DFT results

SrCa2Hg3 (space group P-3m1, trigonal) was studied in DFT-LDA (remark: doubtful: it includes the strain energy of another functional's geometry), where its SrHg–CaHg mixing energy (Pm-3m endmembers as reference) equals 13.76 meV atom⁻¹.
Within GGA-PBE, Sr2CaHg3 (space group P-3m1, trigonal) (remark: doubtful: it includes the strain energy of another functional's geometry) is found to have a SrHg–CaHg mixing energy (Pm-3m endmembers as reference) of 11.05 meV atom⁻¹.